Calculated properties

formula & system & method & remark & reaction energy per molecule relative to the uncoated surface and gas-phase molecules (negative = favorable) [eV] \\
\hline
unmodified GaN (10-10) surface & ordered monolayer of the carboxylic acid C7H6O2 (R-COOH → RCOO* + H*, R = phenyl, H* on a surface anion), 4.06 molecules per nm², 2 per cell & r2SCAN+rVV10 on rev-vdW-DF2 geometries & not checked against measurements & -3.72 \\
(0001) face of bare titanium & ordered monolayer of the phosphonic acid C18H39O3P (R-PO(OH)2 → RPO3H* + ½ H2, R = octadecyl), 3.85 molecules per nm², 2 per cell & BEEF-vdW on rev-vdW-DF2 geometries & not checked against measurements; r2SCAN+rVV10's magnetism here may be an artefact; a packing that reacted further is lower, so the layer may not last; without spin, though the layer may be magnetic & -4.12 \\